Computed values

At the HSE06 level, substitutional Fe on the B site (Fe(B)) in BN (F-43m) (charge -1, spin 2, about D2d symmetry, nucleus: N with 4 B at 1.54 to 1.57 Å, 3.98 Å from the atom with the most spin, mean of 4 alike) shows a net p spin on the atom (in its PAW sphere) of 0.005 electrons.

At the HSE06 level, the N-N pair (N(O)–N(O)) in MgO (charge +3, spin 1/2, about C2v symmetry, nucleus: N with 1 N at 1.19 Å and 4 Mg at 1.98 to 2.51 Å, part of the defect, 1.19 Å from the atom with the most spin) shows a net p spin on the atom (in its PAW sphere) of 0.278 electrons.

At the HSE06 level, the Sc-Si pair (Sc(Hf)–Si(Hf)) in monoclinic HfO2 (charge -2, spin 1/2, about C1 symmetry, nucleus: O with 1 Si at 1.66 Å, 1 Hf at 2.07 Å and 1 Sc at 2.19 Å, 1.66 Å from the atom with the most spin) shows a net p spin on the atom (in its PAW sphere) of 0.041 electrons.

According to HSE06, the La-H pair (La(Zr)–H(i)) in ordered Hf0.5Zr0.5O2 (Pc) (polar orthorhombic phase, Hf and Zr in alternate (001) planes, charge +1, spin 1/2, about C1 symmetry, nucleus: O with 1 Zr at 2.13 Å, 2 Hf at 2.15 to 2.24 Å and 1 La at 2.46 Å, 4.68 Å from the atom with the most spin) (remark: a lower, rearranged state exists) has a net p spin on the atom (in its PAW sphere) of 0.013 electrons.

At the HSE06 level, an interstitial Ag atom (Ag(i)) in α-Al2O3 (charge +2, spin 1/2, about Ci symmetry, nucleus: O with 4 Al at 1.89 to 2.13 Å and 1 Ag at 2.18 Å, 2.18 Å from the atom with the most spin, mean of 2 alike) shows a net p spin on the atom (in its PAW sphere) of -0.006 electrons.

According to HSE06, substitutional Ni on the Si site (Ni(Si)) in sinoite (Si2N2O) (charge +1, spin 5/2, about C1 symmetry, nucleus: O with 1 Si at 1.61 Å and 1 Ni at 1.75 Å, 1.75 Å from the atom with the most spin) has a net p spin on the atom (in its PAW sphere) of 0.220 electrons.

According to HSE06, N on O's site next to S on O's site in α-quartz SiO2 (P3221) (charge 0, spin 1/2, about C1 symmetry, nucleus: O with 2 Si at 1.61 to 1.62 Å, 2.62 Å from the atom with the most spin) has a net p spin on the atom (in its PAW sphere) of 0.032 electrons.

According to HSE06, Si on Zr's site next to interstitial O in monoclinic ZrO2 (P21/c) (charge -1, spin 1/2, about C1 symmetry, nucleus: O with 1 Si at 1.63 Å and 1 Zr at 2.26 Å, part of the defect and with the most spin) (remark: this charge is never the stable one) has a net p spin on the atom (in its PAW sphere) of 0.408 electrons.

According to HSE06, the Ga-Ti pair (Ga(Al)–Ti(Al)) in AlN (charge 0, spin 1/2, about C1 symmetry, nucleus: N with 2 Al at 1.87 Å, 1 Ga at 1.93 Å and 1 Ti at 2.05 Å, 2.05 Å from the atom with the most spin) has a net p spin on the atom (in its PAW sphere) of -0.001 electrons.

According to HSE06, Ge on Ga's site next to interstitial F in wurtzite GaN (P63mc) (charge +1, spin 1/2, about C1 symmetry, nucleus: N with 4 Ga at 1.94 to 1.97 Å, 2.74 Å from the atom with the most spin) (remark: this charge is never the stable one) has a net p spin on the atom (in its PAW sphere) of 0.055 electrons.